First-principles data

r2SCAN+U shifted to the HSE06 gap predicts that TlCr3O8 [C2/m] has a refractive index (589 nm, 41° from c) of 2.29, a refractive index at 589 nm in a direction 46° from the a axis of 2.35 and an index of refraction at 4° to the b-axis for a wavelength of 589 nm of 2.41.
r2SCAN shifted to the HSE06 gap predicts that Am5As2O10Cl [C2/m, No. 12] has a refractive index (589 nm, nearly ⊥ ab plane) of 2.12, a refractive index at 589 nm in a direction 5° from the a axis of 2.19 and a n_b(589 nm) of 2.25.
r2SCAN+rVV10 shifted to the HSE06 gap predicts that C16H15 [P-1] has a refractive index at 589 nm in a direction 36° from the a axis of 0.00, an index of refraction at 47° to the b-axis for a wavelength of 589 nm of 2.38 and a refractive index (589 nm, 22° from c) of 2.42.
r2SCAN shifted to the HSE06 gap predicts that Ce2MnO2Te2 [C2/m, No. 12] has an index of refraction at 18° to the b-axis for a wavelength of 589 nm of 2.86, a refractive index at 589 nm in a direction 34° from the a axis of 2.92 and a refractive index (589 nm, 5° from c) of 3.09.
r2SCAN+rVV10 shifted to the HSE06 gap gives C20H12N2O8 [P-1] a refractive index at 589 nm in a direction 27° from the a axis of 1.53, an index of refraction at 32° to the b-axis for a wavelength of 589 nm of 2.12 and a refractive index (589 nm, 24° from c) of 2.49.
r2SCAN+rVV10 shifted to the HSE06 gap predicts that C20H18N4NiO6 [P-1, No. 2] has a refractive index (589 nm, 47° from c) of 1.60, an index of refraction at 20° to the b-axis for a wavelength of 589 nm of 1.88 and a refractive index (589 nm, 43° from c) of 2.03.
r2SCAN+rVV10 shifted to the HSE06 gap predicts that K2YGaCl6 [R3, No. 146] has a refractive index for 589 nm light polarised normal to the c axis of 1.78 and a refractive index for 589 nm light polarised parallel to the c-axis of 1.76.
r2SCAN+U+rVV10 shifted to the HSE06 gap gives C2H7FeO8P [P21/c, No. 14] a refractive index at 589 nm in a direction 29° from the a axis of 1.60, a n_b(589 nm) of 1.71 and a refractive index (589 nm, 47° from c) of 1.74.
r2SCAN shifted to the HSE06 gap predicts that Li2CaSnS4 [I-42m] has a refractive index for 589 nm light polarised normal to the c axis of 2.32 and a refractive index for 589 nm light polarised parallel to the c-axis of 2.25.
r2SCAN+rVV10 shifted to the HSE06 gap predicts that C6H4N2O7 [P21] has a refractive index (589 nm, 32° from c) of 1.80, a n_b(589 nm) of 1.93 and a refractive index at 589 nm in a direction 35° from the a axis of 2.58.
r2SCAN+U shifted to the HSE06 gap gives NaCaCeCl6 [P-31c, No. 163] a refractive index for 589 nm light polarised normal to the c axis of 1.62 and a refractive index for 589 nm light polarised parallel to the c-axis of 1.59.
r2SCAN+rVV10 shifted to the HSE06 gap gives MgZnSn2As4 [I-4, No. 82] a refractive index for 589 nm light polarised normal to the c axis of 4.05 and a refractive index for 589 nm light polarised parallel to the c-axis of 4.08.